First-principles data

Within PET-OMAD-S (machine-learned potential), Sc3MoN4 in P2/c is found to have a Voigt–Reuss–Hill shear modulus of 168.3 GPa, a Young's modulus (Voigt–Reuss–Hill average) of 410.4 GPa, a Hill-averaged Poisson ratio of 0.219, a polycrystalline longitudinal sound velocity of 9.112 km/s, a transverse sound velocity v_t of the polycrystalline aggregate of 5.465 km/s and a Debye temperature from elastic constants of 820.4 K.

Within r²SCAN, Sc2GeO5 in C2/c is found to have a Voigt–Reuss–Hill shear modulus of 67.49 GPa, a Young's modulus (Voigt–Reuss–Hill average) of 176.6 GPa, a Hill-averaged Poisson ratio of 0.309, a polycrystalline longitudinal sound velocity of 7.839 km/s, a transverse sound velocity v_t of the polycrystalline aggregate of 4.125 km/s and a Debye temperature from elastic constants of 588.7 K.

IrSnSe in P21/c was studied in PET-MAD-S 1.6 (machine-learned potential), where its Voigt–Reuss–Hill shear modulus equals 66.66 GPa, its Young's modulus (Voigt–Reuss–Hill average) equals 167.7 GPa, its Hill-averaged Poisson ratio equals 0.258, its polycrystalline longitudinal sound velocity equals 4.389 km/s, its transverse sound velocity v_t of the polycrystalline aggregate equals 2.507 km/s and its Debye temperature from elastic constants equals 303.8 K.

RbBrF in I4/mmm was studied in GGA-PBEsol, where its Voigt–Reuss–Hill shear modulus equals 8.55 GPa, its Young's modulus (Voigt–Reuss–Hill average) equals 22.64 GPa, its single-crystal elastic constant C11 equals 31.36 GPa, its single-crystal elastic constant C12 equals 12.60 GPa, its single-crystal elastic constant C13 equals 12.11 GPa and its single-crystal elastic constant C33 equals 66.63 GPa.

MnRhCoGe in F-43m was studied in PET-OMat-S (machine-learned potential), where its Voigt–Reuss–Hill shear modulus equals 65.47 GPa, its Young's modulus (Voigt–Reuss–Hill average) equals 175.2 GPa, its single-crystal elastic constant C11 equals 231.1 GPa, its single-crystal elastic constant C12 equals 154.6 GPa, its single-crystal elastic constant C44 equals 93.90 GPa and its Hill-averaged Poisson ratio equals 0.338.

Within PET-MAD-S 1.6 (machine-learned potential), Ta6Cu3Pd in Amm2 is found to have a Voigt–Reuss–Hill shear modulus of 50.95 GPa, a Young's modulus (Voigt–Reuss–Hill average) of 139.1 GPa, a highest zone-center phonon frequency of the computed cell of 204.1 cm^-1, an excess enthalpy over a mechanical mixture of I4/mmm Ta3Pd2 and I4/mmm Ta3Cu2 of -13.28 meV per atom, a Hill-averaged Poisson ratio of 0.365 and a polycrystalline longitudinal sound velocity of 4.066 km/s.

Within PET-OMat-S (machine-learned potential), Ba2HfS2Se2 in I4/mmm is found to have a Voigt–Reuss–Hill shear modulus of 27.02 GPa, a Young's modulus (Voigt–Reuss–Hill average) of 69.13 GPa, a single-crystal elastic constant C11 of 112.4 GPa, a single-crystal elastic constant C12 of 28.48 GPa, a single-crystal elastic constant C13 of 25.11 GPa and a single-crystal elastic constant C33 of 90.50 GPa.

HfTiMoNi in P4mm was studied in PET-OMat-S (machine-learned potential), where its Voigt–Reuss–Hill shear modulus equals 45.61 GPa, its Young's modulus (Voigt–Reuss–Hill average) equals 124.5 GPa, its single-crystal elastic constant C11 equals 229.2 GPa, its single-crystal elastic constant C12 equals 140.9 GPa, its single-crystal elastic constant C13 equals 96.57 GPa and its single-crystal elastic constant C33 equals 255.8 GPa.

Within PET-MAD-S 1.6 (machine-learned potential), YAu4Zn3 in R-3m is found to have a Voigt–Reuss–Hill shear modulus of 22.93 GPa, a Young's modulus (Voigt–Reuss–Hill average) of 63.80 GPa, a single-crystal elastic constant C11 of 159.1 GPa, a single-crystal elastic constant C12 of 85.90 GPa, a single-crystal elastic constant C13 of 78.63 GPa and a single-crystal elastic constant C33 of 103.1 GPa.

Within DFT-LDA, Ag2HgSnS2Se2 in Fmm2 is found to have a Voigt–Reuss–Hill shear modulus of 15.45 GPa, a Young's modulus (Voigt–Reuss–Hill average) of 42.82 GPa and a Hill-averaged Poisson ratio of 0.386.

In3BNP3 in Cm was studied in MACE-MPA-0 (machine-learned potential), where its Voigt–Reuss–Hill shear modulus equals 21.87 GPa, its Young's modulus (Voigt–Reuss–Hill average) equals 59.04 GPa, its highest zone-center phonon frequency of the computed cell equals 662.5 cm^-1, its Hill-averaged Poisson ratio equals 0.350, its polycrystalline longitudinal sound velocity equals 4.356 km/s and its transverse sound velocity v_t of the polycrystalline aggregate equals 2.092 km/s.

Within MACE-MPA-0 (machine-learned potential), Ba4AlIn3Sn4H4 in P3m1 is found to have a Voigt–Reuss–Hill shear modulus of 23.86 GPa, a Young's modulus (Voigt–Reuss–Hill average) of 58.35 GPa, a single-crystal elastic constant C11 of 83.84 GPa, a single-crystal elastic constant C12 of 27.09 GPa, a single-crystal elastic constant C13 of 20.32 GPa and a single-crystal elastic constant C33 of 38.21 GPa.

SrCaNi3 in P3m1 was studied in PET-OMat-S (machine-learned potential), where its Voigt–Reuss–Hill shear modulus equals 17.86 GPa, its Young's modulus (Voigt–Reuss–Hill average) equals 46.30 GPa, its single-crystal elastic constant C11 equals 116.0 GPa, its single-crystal elastic constant C12 equals 37.77 GPa, its single-crystal elastic constant C13 equals 7.49 GPa and its single-crystal elastic constant C33 equals 47.85 GPa.

Within MACE-MPA-0 (machine-learned potential), VPd11 in Cmmm is found to have a Voigt–Reuss–Hill shear modulus of 56.35 GPa, a Young's modulus (Voigt–Reuss–Hill average) of 151.2 GPa, a Hill-averaged Poisson ratio of 0.342, a polycrystalline longitudinal sound velocity of 4.588 km/s, a transverse sound velocity v_t of the polycrystalline aggregate of 2.251 km/s and a Debye temperature from elastic constants of 303.8 K.

Ag10Cu3Au in Pm was studied in PET-OMat-S (machine-learned potential), where its Voigt–Reuss–Hill shear modulus equals 24.19 GPa, its Young's modulus (Voigt–Reuss–Hill average) equals 66.96 GPa, its highest zone-center phonon frequency of the computed cell equals 204.5 cm^-1, its excess enthalpy over a mechanical mixture of R-3m Ag5Cu2 and R-3m Ag5Au2 equals -12.95 meV per atom, its Hill-averaged Poisson ratio equals 0.384 and its polycrystalline longitudinal sound velocity equals 3.503 km/s.

V2OH4 in C2/m was studied in PET-OMat-S (machine-learned potential), where its Voigt–Reuss–Hill shear modulus equals 37.86 GPa, its Young's modulus (Voigt–Reuss–Hill average) equals 96.97 GPa, its highest zone-center phonon frequency of the computed cell equals 1264 cm^-1, its Hill-averaged Poisson ratio equals 0.281, its polycrystalline longitudinal sound velocity equals 6.003 km/s and its transverse sound velocity v_t of the polycrystalline aggregate equals 3.314 km/s.

Within SevenNet-0 (machine-learned potential), Li2MgSnSe2S2 in Pc is found to have a Voigt–Reuss–Hill shear modulus of 12.64 GPa, a Young's modulus (Voigt–Reuss–Hill average) of 33.33 GPa, a highest zone-center phonon frequency of the computed cell of 321.1 cm^-1, an excess enthalpy over a mechanical mixture of Pc Li2MgSnS4 and Pc Li2MgSnSe4 of -1.457 meV per atom, a Hill-averaged Poisson ratio of 0.319 and a polycrystalline longitudinal sound velocity of 3.854 km/s.

Within rigid-ion Morse (force field), Mg3Sc2SiO8 in Cm is found to have a Voigt–Reuss–Hill shear modulus of 63.54 GPa, a Young's modulus (Voigt–Reuss–Hill average) of 168.8 GPa, a Hill-averaged Poisson ratio of 0.328, a polycrystalline longitudinal sound velocity of 8.556 km/s, a transverse sound velocity v_t of the polycrystalline aggregate of 4.327 km/s and a Debye temperature from elastic constants of 646.5 K.

MgCd2ZnS3Te in Pm was studied in DFT-LDA, where its Voigt–Reuss–Hill shear modulus equals 16.35 GPa, its Young's modulus (Voigt–Reuss–Hill average) equals 45.25 GPa, its highest zone-center phonon frequency of the computed cell equals 346.0 cm^-1, its Hill-averaged Poisson ratio equals 0.384, its polycrystalline longitudinal sound velocity equals 4.324 km/s and its transverse sound velocity v_t of the polycrystalline aggregate equals 1.877 km/s.

Within PET-MAD-S 1.6+D3(BJ) (machine-learned potential), HgPF6Br in P1 is found to have a Voigt–Reuss–Hill shear modulus of 8.22 GPa, a Young's modulus (Voigt–Reuss–Hill average) of 22.17 GPa and a Hill-averaged Poisson ratio of 0.349.

Within PET-OMat-S (machine-learned potential), Ti3Mo2Pt in P4/mmm is found to have a Voigt–Reuss–Hill shear modulus of 30.24 GPa, a Young's modulus (Voigt–Reuss–Hill average) of 85.78 GPa, a single-crystal elastic constant C11 of 223.3 GPa, a single-crystal elastic constant C12 of 164.5 GPa, a single-crystal elastic constant C13 of 135.3 GPa and a single-crystal elastic constant C33 of 260.4 GPa.

Ba3Mg3CdAu4 in Cm was studied in SevenNet-0 (machine-learned potential), where its Voigt–Reuss–Hill shear modulus equals 12.09 GPa, its Young's modulus (Voigt–Reuss–Hill average) equals 32.62 GPa, its highest zone-center phonon frequency of the computed cell equals 201.1 cm^-1, its excess enthalpy over a mechanical mixture of Immm Ba3Mg4Au4 and Immm Ba3Cd4Au4 equals -7.057 meV per atom, its Hill-averaged Poisson ratio equals 0.349 and its polycrystalline longitudinal sound velocity equals 2.649 km/s.

CuIn4AlSe8 in P-42m was studied in optB88-vdW, where its Voigt–Reuss–Hill shear modulus equals 16.40 GPa, its Young's modulus (Voigt–Reuss–Hill average) equals 42.27 GPa, its single-crystal elastic constant C11 equals 46.84 GPa, its single-crystal elastic constant C12 equals 25.77 GPa and its single-crystal elastic constant C13 equals 27.25 GPa.

Within PET-OMat-S (machine-learned potential), L12 MnNi3 in Pm-3m is found to have a Voigt–Reuss–Hill shear modulus of 90.45 GPa, a Young's modulus (Voigt–Reuss–Hill average) of 232.0 GPa, a single-crystal elastic constant C11 of 246.6 GPa, a single-crystal elastic constant C12 of 143.7 GPa, a single-crystal elastic constant C44 of 131.9 GPa and a Hill-averaged Poisson ratio of 0.283.